Computed values

crystal & symmetry & case & theory & remark & work function [eV] \\
\hline
monoclinic Tl6SePo2(1 0 0) & C2/m & 8.9 Å slab & DFT-PBEsol & doubtful & 4.15 \\
NbCoGe & Pnma & (001) surface, 3.5 Å film & DFT (r2SCAN) & - & 4.09 \\
tetragonal PtCo(1 1 0) & I4_1/amd & 9.2 Å slab & DFT (r2SCAN) & - & 4.77 \\
ordered Zr0.5Ti0.5I2 & - & niobium dopant on a zirconium site in a sheet, site fraction 1/6 & DFT-PBEsol & - & 3.84 \\
monoclinic MoTaSe4 & Pm & sheet, 2-layer & DFT (LDA) & doubtful & 5.92 \\
orthorhombic GaAu5Sc6(0 1 0) & Cmmm & 7.1 Å slab & optB88-vdW & - & 3.34 \\
tetragonal Pd3Sc2Y(1 1 0) & P4/mmm & 9.4 Å slab & r2SCAN+D3(BJ) & - & 3.37 \\
MnSb2 & Pa-3 & (001) surface, 12.9 Å film & hybrid DFT (HSE06) & doubtful & 4.17 \\
monoclinic Ir2La5(0 0 1) & C2/c & 10.9 Å slab & DFT-PBEsol & - & 3.05 \\
cubic Ni2MgSb(1 1 0) & Fm-3m & 4.3 Å slab & DFT-PBEsol & - & 3.78 \\
tetragonal Sn4PSe3(1 0 0) & I4/mmm & 14.5 Å slab & EV93 & - & 3.73 \\
Zr4NiGa & P4/mcc & (101) surface, 8.2 Å film & hybrid DFT (HSE06) & - & 3.55 \\
TiV2C2 & - & (11-20) film, about 7 Å thick (on the ordered crystal's own axes) & hybrid DFT (HSE06) & - & 3.50 \\
orthorhombic Sc3GeS2(0 0 1) & Immm & 11.2 Å slab & DFT-PBEsol & - & 2.83 \\
monoclinic Ni6CoHf2(0 0 1) & C2/m & 17.8 Å slab & hybrid DFT (HSE06) & doubtful & 4.67 \\
AuAsTe & - & (010) film, about 8 Å thick, orientation given in the ordered crystal's axes, with bismuth in place of the outermost arsenic & hybrid DFT (HSE06) & - & 4.28 \\